First-principles data

Within PBEsol, the Pt-Co-Cu compound Pt2Co5Cu [Cmmm, orthorhombic] is found to have a mixing enthalpy with respect to I4/mmm PtCu3 and I4/mmm PtCo3 of 53.26 meV atom⁻¹, a ν_H of 0.308, an isotropic aggregate V_P of 5.322 km/s, a shear sound speed (polycrystalline) of 2.805 km/s and a Debye temperature from elastic wave velocities of 409.7 K.